r2SCAN+rVV10 run on AgClO4·H2O (Pbca) finished: effective mass of electrons in the layer plane = 0.54 mₑ, electron density-of-states effective mass = 0.55 mₑ, effective density of states at the conduction band edge at 300 K = 1e+19 cm⁻³, energy offset of the second conduction band from the first = 0.67 eV, valence-band hole effective mass = 9.6 mₑ, in-plane effective mass of holes = 6.9 mₑ
r2SCAN meta-GGA run on Y-Ir-Zn compound YIrZn₄ (F4̄3m) finished: atomic volume = 15.3 A^3/atom
r2SCAN meta-GGA run on ScZrCuGa (F-43m) finished: density of electronic states at ε_F = 0.44 per eV per atom
r2SCAN meta-GGA run on FeCo (Amm2) finished: Fe 3d partial density of states at the Fermi level per eV per Fe atom = 0.41, Co 3d partial density of states at the Fermi level per eV per Co atom = 0.49
r2SCAN meta-GGA run on cubic perovskite strontium metasilicate finished: Si–O nearest-neighbor distance = 1.83 Å, Sr–O nearest-neighbor distance = 2.59 Å
r2SCAN meta-GGA run on Dy₅Ru₁₉P₁₂ (dysprosium ruthenium phosphide) (P6̄2m) finished: density of electronic states at ε_F = 0.42 per eV per atom
r2SCAN meta-GGA run on La₂₁Mn₈C₁₂Sb₇ (Fm3̄m) finished: L* = 69, CIE 1976 a* coordinate = -2, b* (CIELAB color) = 1, CIELAB chroma C* = 2
r2SCAN meta-GGA run on Eu₂Sc₂Sn₂O (europium scandium tin oxide) (I4/mmm) finished: ε″ (interband, 3 eV) = 8.7, ε″ (interband, 5 eV) = 6.0
r2SCAN+rVV10 run on Y₄NCl₆ (Pbam) finished: volume magnetization μ_0M = 0.019 T, DOS spin polarization at E_F = 8 %
r2SCAN meta-GGA run on Mg3Pt2Hg (P4/mmm) finished: spectral reflectance R(λ) at 450 nm = 67 %, spectral reflectance R(λ) at 550 nm = 74 %, spectral reflectance R(λ) at 633 nm = 76 %, spectral reflectance R(λ) at 650 nm = 77 %
r2SCAN meta-GGA run on Ta-Cr-Ru compound Ta₃Cr₂Ru (P4/mmm) (remark: metallic, and in good metals electrons carry most of the heat) finished: Pugh's ductility index (B/G) = 2.49, longitudinal elastic wave velocity (v_l) = 5.16 km s⁻¹, shear wave velocity = 2.64 km s⁻¹, Debye-averaged speed of sound = 2.96 km s⁻¹, Θ_D = 356 K, κ_ph,min = 0.95 W m⁻¹ K⁻¹
r2SCAN meta-GGA run on Sr₂Bi₂O₅ (strontium bismuth oxide) (Ima2) finished: a-axis electron effective mass = 0.50 mₑ, conduction-band effective mass along c = 1.2 mₑ, effective electron mass in the b direction = 1.7 mₑ
r2SCAN+rVV10 run on InSI (Pmmn) finished: ΔE_f = -0.69 eV per atom
r2SCAN meta-GGA run on Pd12Pt3Zn (P4/mmm) finished: ΔE_f = -0.10 eV per atom
r2SCAN meta-GGA run on Rh₄Zn₃Si (rhodium zinc silicide) (I4/mmm) finished: Rh 4d partial density of states at the Fermi level per eV per Rh atom = 0.40, Zn 3d partial density of states at the Fermi level per eV per Zn atom = 0.014, Si 3p partial density of states at the Fermi level per eV per Si atom = 0.14
r2SCAN+U run on SrV₂(PO₄)₂·2H₂O (C2/m) finished: mean Sr Bader volume = 17.2 Å3, mean V Bader volume = 10.0 Å3, mean H Bader volume = 1.5 Å3, mean P Bader volume = 2.8 Å3, mean O Bader volume = 14.0 Å3